Relaxed structures from a DFT study of Ti substituting for Ni at the Σ3 (111)[1-10] symmetric tilt grain boundary in fluorite NiSi2

They can include metastable forms and reference structures, such as a clean host or a free molecule. Learned potentials proposed many of the starting structures, and made any amorphous part.

A slab (Ni69Si140Ti), relaxed in r2SCAN with the first 14 atoms held:
210
Lattice="9.5214 -3.2983 0 7.6171 6.5966 0 0 0 43.03" pbc="T T F"
Si 1.901 0.006 20.323
Si 5.709 0.006 20.323
Si 9.518 0.006 20.323
Si 13.326 0.006 20.323
Si 7.613 3.304 20.323
Si 11.422 3.304 20.323
Si 15.231 3.304 20.323
Si 1.901 0.006 22.709
Si 5.709 0.006 22.709
Si 9.518 0.006 22.709
Si 13.326 0.006 22.709
Si 7.613 3.304 22.709
Si 11.422 3.304 22.709
Si 15.231 3.304 22.709
Si 1.92 0.017 6.488
Si 5.729 0.017 6.488
Si 9.537 0.017 6.488
Si 13.346 0.017 6.488
Si 7.633 3.315 6.488
Si 11.442 3.315 6.488
Si 15.25 3.315 6.488
Ni 9.536 -2.181 7.194
Ni 3.823 1.117 7.195
Ni 7.632 1.117 7.195
Ni 11.44 1.117 7.195
Ni 5.727 4.416 7.194
Ni 9.536 4.415 7.195
Ni 13.345 4.416 7.195
Si 3.823 -1.081 7.886
Si 7.632 -1.081 7.886
Si 11.441 -1.081 7.886
Si 5.728 2.217 7.886
Si 9.536 2.217 7.886
Si 13.345 2.217 7.886
Si 7.632 5.515 7.886
Si 9.534 -2.185 9.475
Si 3.821 1.113 9.475
Si 7.629 1.113 9.475
Si 11.438 1.113 9.475
Si 5.725 4.411 9.475
Si 9.534 4.411 9.475
Si 13.342 4.411 9.475
Ni 3.821 -1.086 10.257
Ni 7.629 -1.086 10.257
Ni 11.438 -1.086 10.257
Ni 5.725 2.212 10.257
Ni 9.533 2.212 10.257
Ni 13.342 2.212 10.257
Ni 7.629 5.511 10.257
Si 1.915 0.013 11.028
Si 5.724 0.013 11.028
Si 9.532 0.013 11.028
Si 13.341 0.013 11.028
Si 7.628 3.311 11.028
Si 11.436 3.311 11.028
Si 15.245 3.311 11.028
Si 3.814 -1.089 12.58
Si 7.622 -1.089 12.58
Si 11.431 -1.089 12.58
Si 5.718 2.21 12.58
Si 9.527 2.21 12.58
Si 13.335 2.21 12.58
Si 7.622 5.508 12.58
Ni 1.909 0.012 13.359
Ni 5.718 0.012 13.359
Ni 9.527 0.012 13.359
Ni 13.335 0.012 13.359
Ni 7.622 3.31 13.359
Ni 11.431 3.31 13.359
Ni 15.239 3.31 13.359
Si 9.526 -2.187 14.13
Si 3.813 1.111 14.13
Si 7.621 1.111 14.13
Si 11.43 1.111 14.13
Si 5.717 4.409 14.13
Si 9.526 4.409 14.13
Si 13.334 4.409 14.13
Si 1.903 0.008 15.704
Si 5.711 0.008 15.704
Si 9.52 0.008 15.704
Si 13.329 0.008 15.704
Si 7.616 3.306 15.704
Si 11.424 3.307 15.704
Si 15.233 3.307 15.704
Ni 9.519 -2.191 16.433
Ni 3.807 1.108 16.433
Ni 7.615 1.107 16.433
Ni 11.424 1.108 16.433
Ni 5.711 4.406 16.433
Ni 9.519 4.406 16.433
Ni 13.328 4.406 16.433
Si 3.807 -1.09 17.223
Si 7.615 -1.091 17.223
Si 11.424 -1.091 17.223
Si 5.711 2.208 17.223
Si 9.519 2.208 17.223
Si 13.328 2.208 17.223
Si 7.615 5.506 17.223
Si 9.518 -2.195 18.883
Si 3.805 1.103 18.883
Si 7.614 1.102 18.883
Si 11.422 1.103 18.883
Si 5.71 4.401 18.883
Si 9.518 4.401 18.883
Si 13.327 4.401 18.883
Ni 3.805 -1.096 19.449
Ni 7.614 -1.096 19.449
Ni 11.423 -1.096 19.449
Ni 5.71 2.203 19.449
Ni 9.518 2.203 19.449
Ni 13.327 2.203 19.449
Ni 7.614 5.501 19.448
Ni 3.807 -1.095 23.584
Ni 7.614 -1.094 23.583
Ni 11.421 -1.096 23.583
Ni 5.709 2.203 23.584
Ni 9.519 2.204 23.582
Ni 13.328 2.203 23.584
Ni 7.614 5.501 23.589
Si 3.805 1.104 24.149
Si 7.615 1.104 24.148
Si 11.422 1.103 24.147
Si 13.328 4.401 24.15
Si 9.517 -2.194 24.153
Si 5.709 4.401 24.153
Si 9.52 4.402 24.152
Si 3.809 -1.091 25.809
Si 7.614 -1.088 25.809
Si 11.419 -1.093 25.809
Si 5.71 2.21 25.809
Si 9.52 2.212 25.808
Si 13.33 2.204 25.81
Si 7.616 5.506 25.816
Ni 9.512 -2.19 26.608
Ni 3.803 1.109 26.598
Ni 7.617 1.113 26.598
Ni 11.421 1.105 26.595
Ni 5.713 4.404 26.611
Ni 9.526 4.409 26.607
Ni 13.331 4.402 26.602
Si 1.9 0.012 27.33
Si 5.712 0.008 27.309
Si 9.517 0.01 27.33
Si 13.325 0.008 27.328
Si 7.621 3.309 27.332
Si 11.428 3.301 27.329
Si 15.231 3.303 27.341
Si 9.516 -2.189 28.911
Si 3.804 1.112 28.899
Si 7.624 1.118 28.9
Si 11.424 1.106 28.901
Si 5.716 4.407 28.914
Si 9.53 4.412 28.909
Si 13.334 4.4 28.903
Ni 5.718 0.012 29.636
Ni 1.901 0.015 29.672
Ni 9.52 0.011 29.677
Ni 13.326 0.011 29.671
Ni 7.629 3.318 29.677
Ni 11.434 3.299 29.674
Ni 15.237 3.302 29.693
Si 3.806 -1.092 30.45
Si 7.617 -1.093 30.472
Si 11.422 -1.089 30.458
Si 5.717 2.216 30.453
Si 9.528 2.209 30.46
Si 13.333 2.199 30.472
Si 7.624 5.511 30.476
Si 5.701 0.015 31.901
Si 1.903 0.02 32.018
Si 9.507 0.009 32.02
Si 3.814 3.294 32.012
Si 7.639 3.325 32.022
Si 11.438 3.306 32.016
Si 15.24 3.295 32.04
Ni 3.757 -1.115 32.736
Ni 5.733 2.273 32.743
Ni 7.652 -1.126 32.782
Ni 11.401 -1.068 32.766
Ni 9.55 2.214 32.773
Ni 13.332 2.175 32.789
Ni 7.628 5.512 32.791
Si 9.532 -2.192 33.582
Si 11.428 1.099 33.575
Si 3.707 1.174 33.609
Si 7.715 1.172 33.569
Si 13.311 4.285 33.584
Si 5.736 4.407 33.588
Si 9.534 4.407 33.579
Ti 5.705 0.016 34.344
Si 11.589 -1.172 35.207
Si 9.55 2.175 35.165
Si 13.362 2.183 35.194
Si 7.681 5.501 35.173
Si 7.722 -1.143 35.282
Si 5.691 2.259 35.304
Si 3.786 -1.064 35.357
Ni 9.613 -2.21 35.878
Ni 11.457 1.062 35.857
Ni 5.768 4.438 35.877
Ni 9.549 4.361 35.867
Ni 7.673 1.109 35.952
Ni 13.38 4.347 35.965
Si 1.975 0.022 36.595
Si 9.564 0.003 36.586
Si 11.461 3.247 36.573
Si 3.838 3.258 36.572
Si 7.673 3.307 36.583
Si 15.296 3.283 36.61
Si 5.87 -0.09 36.932
